Calculated properties

formula  space group  system  theory  remark  result
tetragonal PbTiO3(001) thin film (space group P4mm) with copper (001) top and bottom electrodes shorted together  -  17 cation monolayers, TiO2 terminal planes, fcc Cu metal strained in-plane to the ferroelectric, atomically sharp single-domain model  r2SCAN+rVV10  not checked against measurements  mean out-of-plane polar cation–anion displacement δz in the bulk crystal 0.41 Å
single V atom on unsupported 1H-phase MoSe2 monolayer with one Mo atom removed  -  -  r2SCAN+rVV10  not checked against measurements; leaving the opening costs more  penetration barrier through the sheet from the most stable site 5.76 eV
initially bare TiN(100), then modified (added F: 1.4 per nm²)  -  recoil ejection of TiF from the surface, kick along the outward normal to the group TiF as a whole, which has 5 Ti-N bonds to the surface and whose Ti lies 1.83 Å below the highest atom, 0.71 nm² cell at 0 K  r2SCAN+rVV10 on r2SCAN geometries  not checked against measurements  unrelaxed binding energy of TiF (cost of removal as a neutral unit, all atoms fixed) 8.59 eV
bixbyite In2O3  Ia-3  Ge on In's site next to Zn on In's site, charge 0, on the In site with 6 O at 2.18 Å and the In site with 6 O at 2.13 to 2.23 Å, atom: Zn with 6 O at 2.03 to 2.55 Å, part of the defect  HSE06 ΔSCF on r2SCAN geometries  such values missed their lab check, which had only other elements  Zn 2p binding energy minus that of zinc substituting for indium in charge state -1 0.57 eV
bare NiSi (010) substrate (Pnma axes, b < a, c)  -  surface Ni atom (bonded to 4 Si, and to Cl of the adsorbate; 0.1 Å above the adsorbate-free surface's top heavy atom) beside intact adsorbed SiCl2, adsorbed at a surface density of 0.89 × 10¹⁴ per cm²  RPBE ΔSCF on r2SCAN+rVV10 geometries  its lab check passed, but had no case like this; the thin slab distorts; the surface is metastable, as it has a lower form; its calibration, in a metal, may not carry over; at best metastable, as a reacted form is lower  Ni 2p3/2 BE (vs. EF, one-point calibration to experiment) 852.79 eV
amorphous indium gallium zinc oxide with an atomic ratio of In:Ga:Zn = 3:2:1  -  O atom (bonded to 1 In and 2 Ga; 3.49 Å from the defect) at interstitial H (charge -1; as H on metal; nearest metals Zn at 1.8 Å, In at 1.8 Å, In at 2.7 Å, Zn at 3.3 Å and Zn at 3.3 Å)  r²SCAN  not checked against measurements; a learned potential made the glass; usually not the lowest form at this charge; without the cell's charged background, about 0.2 eV higher per unit of positive charge; with the core hole its sign may differ  ΔEB(O 1s, initial state) with respect to the pristine-film O average 0.20 eV; initial-state ΔBE(O 1s) vs. the same atom without the defect 0.02 eV
GaAlAs2 (P-4m2) with Be on 6.25% of the Ga sites (6.8×10²⁰ cm⁻³)  -  ordered alloy, periodic array of neutral dopants, at the undoped r2SCAN lattice, no spin-orbit coupling  r²SCAN  the same calculation in HSE06 missed its lab check  Burstein–Moss shift of the undoped host at the same hole concentration in the rigid-band approximation 0.266 eV; Drude effective mass for an equal density of holes in the rigid bands of the undoped host 0.484 mₑ; unscreened plasma energy of the undoped host in the rigid-band approximation at the same hole concentration 1.40 eV
(0001)-oriented β-Si3N4 with surface concentrations of 6.0 × 10¹⁴ NH2/cm² and 6.0 × 10¹⁴ NH/cm²  -  surface N atom (bonded to 2 H and Si, and to Zr of the adsorbate; 0.1 Å above the adsorbate-free surface's top heavy atom) beside the adsorbed product of the step N-Zr(NEtMe)3* + NH3 → N-Zr(NH2)(NEtMe)2* + HNEtMe (earlier: Zr(NEtMe)4 binds at N-H and loses NEtMe as HNEtMe), adsorbed at a surface density of 0.67 × 10¹⁴ per cm²  r2SCAN on r2SCAN+rVV10 geometries  the product may have lower forms  ground-state QTAIM charge of N -1.62 e; N Bader charge (core-hole state, incl. hole charge) -1.44 e
CH2C(C)C(C)CH2* → CH2C(C)CC* + CH2* on Al/Ru-terminated RuAl(110)  -  -  optB88-vdW//rev-vdW-DF2  the same calculation in rev-vdW-DF2 missed its lab check  energy barrier for the surface reaction from the adsorbed initial state 1.40 eV
a single W adatom on Ru(0001) with Pd in a quarter of its top layer  -  -  transition-state theory on PBEsol with r2SCAN+rVV10's prefactor  not checked against measurements; the added element's arrangement is assumed  surface-diffusion hop rate per path, lowest-barrier direction, 25 °C 1.1e-16 s⁻¹; surface-diffusion hop rate per path, lowest-barrier direction, 100 °C 5.5e-11 s⁻¹; surface-diffusion hop rate per path, lowest-barrier direction, 250 °C 0.00017 s⁻¹; surface-diffusion hop rate per path, lowest-barrier direction, 400 °C 0.67 s⁻¹
hexagonal NbSi2  P6222, No. 180  P bound to the Nb vacancy  r2SCAN+rVV10 on rescaled r2SCAN geometries  not checked against measurements  log10 of the vacancy-to-host-atom ratio at which half of the phosphorus is trapped at 100 °C -34.1; log10 of the vacancy-to-host-atom ratio at which half of the phosphorus is trapped at 400 °C -19.6; log10 of the vacancy-to-host-atom ratio at which half of the phosphorus is trapped at 800 °C -12.9
diamond cubic Si  Fd-3m  Au on Si's site next to interstitial Mn, charge -1, spin 5/2, about C3v symmetry, nucleus: Si with 4 Si at 2.32 to 2.36 Å, 4.82 Å from the atom with the most spin, mean of 3 alike  PBEsol on HSE06 geometries  not a gapped ground state in this method; sensitive to the k-mesh; the isotropic part lacks core polarization  Si-29 contact hyperfine constant -12.7 MHz; b(²⁹Si) (A∥ = a + 2b) -1.26 MHz
MgO(100) slab with 2.8 HBr per nm² adsorbed on its originally bare surface  -  removal of one surface atom as MgBr2(g), 1.41 nm^2 surface supercell  rev-vdW-DF2//r2SCAN+rVV10  not checked against measurements; a rebuilt layer, which a real surface needn't reach; an upper bound  E_removal (easiest site found, any ligands from the surface) 2.21 eV
amorphous As2Se3  -  reaction As-Se + HF → As-F + H-Se of one molecule with one As-Se bond, at one 2.41 Å bond picked for a low transition state, with the attacked As bonded to 3 Se, and the leaving Se to 2 As at an angle of 89° to the bond  rev-vdW-DF2 on r2SCAN+rVV10 geometries  barely checked against measurements; a learned potential made the glass; probably about 0.2 eV too low, to judge by coupled cluster on molecules  relative TS energy ΔETS (w.r.t. the gas-phase reactant and guest-free glass) 0.41 eV; energy barrier relative to the most stable pre-reaction complex at the bond 0.84 eV
the gas-phase reaction WCl5(AsH3) → WCl5 + AsH3  -  -  a collision-limit estimate on r2SCAN-D4//PBE0-D3(BJ)  not checked against measurements; spin-orbit coupling is treated only roughly; at the collision or kT/h limit  log10 k∞ (s⁻¹), upper bound, 300 °C 13.1
tetragonal NbAl3  I4/mmm, No. 139  point defect Ru_Nb  r²SCAN  not checked against measurements  solution energy of Ru relative to bulk Ru and bulk Nb 0.67 eV
third intermediate in the aqueous cleavage of the Si-Si bond of Si(SiH3)F2-SiH3 (a cluster model of silicon) by HF2⁻  -  6 further explicit waters, etchant at 1 mol/L, associative path; at this point: with the bond broken and a new group on the center  ωB97M-V/SMD//B3LYP-D4  -  IAO partial charge of the central Si 1.67 e; leaving Si atom charge (IAO) -0.28 e
InGaZnO4 (R3m) with Mn on 11.1% of the Zn sites (1.4×10²¹ cm⁻³)  -  crystal with Ga and Zn in separate layers, periodic array of neutral dopants, at the undoped r2SCAN lattice, site symmetry m  r²SCAN  not checked against measurements; the cell's shape limits the site symmetry  average bond length around Mn 2.050 Å; minimum nearest-neighbor bond length d_min of Mn 2.021 Å; largest first-shell Mn–neighbor separation 2.059 Å; Mn off-centering distance 0.03 Å; mean radius R1 of the replaced atom's first coordination shell in the dopant-free host 1.987 Å
amorphous ZrO2 between TiN(001) electrodes with 5.2 more O per nm²  -  Ti atom (bonded to 1 O at 1.97 Å and 5 N at 2.10 to 2.15 Å; 2.0 Å from the defect's centre; in the electrode's outer plane) at an O vacancy (2.0 Å into the amorphous ZrO2 from the electrode's outer plane) in a stack  LAK ΔSCF on r2SCAN geometries  atoms' shifts narrowly missed their lab check; one small model of the interface; includes a wider rearrangement of the stack; atoms move off their sites; the defect has rebonded away from its first site  Ti 2p core-level shift relative to the same atom in the defect-free structure -0.13 eV
an extra Ga atom in amorphous Ta50Si20N30  -  relaxed from the largest voids, mean over sites  RPBE on r2SCAN geometries  the same calculation in r2SCAN missed its lab check; a learned potential made the glass; single hops understate the barrier to diffusion  minimum migration energy for one hop 1.21 eV; insertion energy at the transition state of the easiest hop, with respect to bulk Ga 2.14 eV
GaN (P63mc) with Zr on 6.25% of the Ga sites (2.7×10²¹ cm⁻³)  -  periodic array of neutral dopants, at the undoped r2SCAN lattice, no spin-orbit coupling  r²SCAN  not checked against measurements; dopant states pin the Fermi level, so the carrier count is an estimate  fraction of the conduction band edge state on zirconium 0.9 %; difference in conduction band edge energy between spin channels (minority minus majority) 0.012 eV
amorphous ternary oxide containing indium and zinc in a mole ratio of 1 to 3  -  In atom (bonded to 6 O; 2.58 Å from the defect) at interstitial H (charge +1; as a hydroxyl; nearest metals Zn at 2.3 Å, Zn at 2.5 Å, Zn at 2.5 Å, Zn at 2.5 Å and In at 2.6 Å)  HSE06 on r2SCAN geometries  such values missed their lab check, which had only other elements; a learned potential made the glass  ¹¹⁵In C_Q 165 MHz
gaseous SiH3(NEt2)  -  name: (diethylamino)silane  binary-encounter-Bethe (BEB) theory on G0W0 levels//ωB97X-D3(BJ)  not checked against measurements  electron-impact total ionization cross section (TICS) at 70 eV 18.6 Å²; electron-impact total ionization cross section (TICS) at 100 eV 17.9 Å²; electron-impact total ionization cross section (TICS) at 200 eV 13.9 Å²; electron-impact total ionization cross section (TICS) at 500 eV 8.05 Å²; electron-impact total ionization cross section (TICS) at 1000 eV 4.85 Å²
OH-terminated amorphous SiO2 (4.1 OH nm⁻²)  -  band of the O-H stretch of hydrogen-bonded OH bonded to Hf and Si (one mode per cell) at the reacting site before the step O-H* + O-HfBr3* → (O)2HfBr2* + HBr (earlier: HfBr4 binds at O-H and loses Br as HBr), supercell cross-section 1.5 nm²  GGA-PBEsol  such values missed their lab check in r2SCAN+rVV10; one small patch, and a learned potential made the glass  harmonic vibrational wavenumber ν̃ 3283 cm-1
a-AlOF  -  ligand transfer F* + HBr → Br* + HF, which hands Br to a top Al atom (originally bonded to 4 F and 2 O), 1.39 nm^2 surface supercell  rev-vdW-DF2//r2SCAN+rVV10  r2SCAN+rVV10 missed its lab check on barriers; a higher saddle may lie on the way; one site of one small amorphous model; the barrier may be largely the molecule's release from another site; the starting site has a lower form  E(TS) − E(adsorbed state) 0.73 eV; saddle-point energy relative to the separated reactants 0.27 eV; reverse activation energy from the adsorbed products 0.01 eV; overall activation barrier including product desorption (maximum energy increase from any state to a subsequent one) 0.81 eV
a bilayer of GaSe-type GaInS2 (S-In-Ga-S from the bottom) on SnSe2 midway between AbC AbbA and AbC BccB stacking  -  sites lettered from the bottom, anions in capitals, strained to a common lattice  rev-vdW-DF2  not checked against measurements  change in electrostatic potential from the bottom vacuum to the top vacuum 265.3 mV
iodine-doped 2H-WS2 (P63/mmc) at a doping concentration of 2.3×10²¹ cm⁻³ (6.25% of S sites)  -  ordered uncharged dopants in a bulk layered crystal, r2SCAN+rVV10-optimized lattice of the undoped material, spin-orbit effects ignored  r2SCAN on r2SCAN+rVV10 geometries  the same calculation in HSE06 missed its lab check  calculated Δ(EC − EV) of the pristine host with the same density n of jellium-compensated electrons -0.011 eV
amorphous indium gallium zinc oxide with an atomic ratio of In:Ga:Zn = 1:1:4  -  O atom (neighbours Ga at 1.84 Å (which has 3 O), Ga at 1.86 Å (4 O), Zn at 2.02 Å (4 O); 2.68 Å from the defect) at an O vacancy holding one H (charge 0; as H on metal; the missing O was bonded to 2 Ga and 2 Zn; nearest metals Ga at 1.8 Å, Zn at 1.8 Å, Zn at 2.5 Å, Ga at 2.6 Å and Zn at 3.3 Å)  r²SCAN  a learned potential made the glass; it may ionize in a larger cell; this form is never the stable one in HSE06  integrated s spin density within the atom's PAW sphere 0.006 electrons; atomic p spin population (PAW sphere) 0.062 electrons
second saddle point along the reaction path for Si–O bond rupture by H3PO4 in water-solvated Si(OH)2F-OSiH3 (cluster model for SiO2)  -  6 further explicit waters, etchant at 1 mol/L, associative path; at this point: H transfer  B3LYP-D4/C-PCM  -  Si-O bond distance (bond to the leaving group) 1.850 Å; imaginary frequency (absolute value) 675 cm-1
product-complex minimum on the gas-phase potential energy surface for the protolysis HfF3I + HI → HfF2I2 + HF  -  2S+1 = 1  PBE0-D3(BJ)//ωB97X-D3(BJ)  not checked against measurements  enthalpy change from the free reactants at 298 K 1.4 kJ/mol
a bilayer of H-WSeTe (Se-W-Te from the bottom) on H-WSeTe (Te-W-Se from the bottom) in AbA BaB stacking  -  sites lettered from the bottom, anions in capitals  LDA  not checked against measurements  valence band edge referenced to the upper vacuum level -4.314 eV; conduction band minimum relative to the top vacuum level -3.578 eV
amorphous ternary oxide containing gallium and zinc in a mole ratio of 1 to 1  -  Zn atom (bonded to 4 O; 3.59 Å from the defect) at an O vacancy (charge +2; the missing O was bonded to 2 Ga and 1 Zn; nearest metals Ga at 1.8 Å, Zn at 2.5 Å, Ga at 2.6 Å, Ga at 2.7 Å and Ga at 3.4 Å)  HSE06 on r2SCAN geometries  such values missed their lab check; a learned potential made the glass; includes a lasting rearrangement of the glass  ⁶⁷Zn quadrupolar coupling constant C_Q 32.4 MHz